Calculated properties

formula  space group  method  result
pseudobrookite-type magnesium dititanate  -  r²SCAN  CBM shift per unit temperature at 300 K excluding lattice expansion -0.08 meV/K; CBM ZPR (fixed lattice) -253 meV; conduction band edge shift at 300 K (fixed lattice) -257 meV
MgCdTe2  No. 156  r²SCAN  CBM shift per unit temperature at 300 K excluding lattice expansion -0.23 meV/K; CBM ZPR (fixed lattice) -22 meV; conduction band edge shift at 300 K (fixed lattice) -81 meV
calcium nitride fluoride  No. 227  r²SCAN  CBM shift per unit temperature at 300 K excluding lattice expansion -0.52 meV/K; CBM ZPR (fixed lattice) -160 meV; conduction band edge shift at 300 K (fixed lattice) -259 meV
CuBe2GaSe4  No. 121  r²SCAN  CBM shift per unit temperature at 300 K excluding lattice expansion -0.29 meV/K; CBM ZPR (fixed lattice) -66 meV; conduction band edge shift at 300 K (fixed lattice) -123 meV
ZnSnAsP  No. 24  r²SCAN  VBM shift per unit temperature at 300 K excluding lattice expansion 0.10 meV/K; zero-point shift ΔE_VBM without lattice expansion 16 meV; valence band edge shift at 300 K (fixed lattice) 37 meV
β-aluminum titanate  No. 63  r²SCAN  VBM shift per unit temperature at 300 K excluding lattice expansion 0.24 meV/K; zero-point shift ΔE_VBM without lattice expansion 281 meV; valence band edge shift at 300 K (fixed lattice) 311 meV
Sc2TiO5  No. 36  r²SCAN  CBM shift per unit temperature at 300 K excluding lattice expansion -0.20 meV/K; CBM ZPR (fixed lattice) -364 meV; conduction band edge shift at 300 K (fixed lattice) -387 meV
chalcopyrite ZnGeP2  I-42d  r²SCAN  VBM shift per unit temperature at 300 K excluding lattice expansion 0.08 meV/K; zero-point shift ΔE_VBM without lattice expansion 21 meV; valence band edge shift at 300 K (fixed lattice) 36 meV